Simulation summary

When KAlTe2 (space group I4/mcm) ((001)-plane biaxial strain: +2%) is calculated with MACE-MPA-0 (machine-learned potential), the volume is 35.1 Å³/atom.

When GaB5N4P2 (space group Amm2) (at 2 GPa) is calculated with GFN1-xTB (tight binding), the volume is 11.6 Å³/atom.